Calculations on Au₃Bi₂CsK₂ [R3̄m, No. 166] (lattice fixed to that of CsRb₂Au₃Bi₂) with LAK yield a calculated lowest direct bandgap of 1.173 eV.
Calculations on hydrogen iodide (HI) [Cmc2₁, No. 36] (under 1 GPa pressure) with r2SCAN+D3(BJ) yield a calculated lowest direct bandgap of 3.971 eV.
With HSE, we obtain for AlIn₄P₄Sb [Imm2, No. 44] (ε_[010] = -0.75%, uniaxial) a calculated lowest direct bandgap of 0.961 eV, a ΔE vs. the undeformed cell of 0.438 meV/atom and an applied uniaxial stress (σ > 0 for tension) of -0.714 GPa.
With GGA-PBEsol, we obtain for CIn₂N₂O₂ [P6₃/mmc, No. 194] a calculated lowest direct bandgap of 2.121 eV.